DFT results

Q: What does PBEsol ΔSCF on r²SCAN+rVV10 geometries give for a surface O atom (bonded to H and Zr, and to Hf of the adsorbate; donating an H bond to O; 0.9 Å above the adsorbate-free surface's top heavy atom) beside reacted Hf(NEt2)4 (turned into C16H41HfN4 (with H from the slab, on O)) on hydroxylated monoclinic ZrO2(-111), with 4.5 bridging OH per nm² (coverage 0.56 per nm²) (remark: its lab check passed, but had no case like this; other products may be lower)?
A: The core-level O 1s binding energy (from the vacuum level of the adsorbate-free surface, calibrated to one measured line) is 535.61 eV and the core-level O 1s binding-energy shift (relative to the substrate's own line) is 0.79 eV.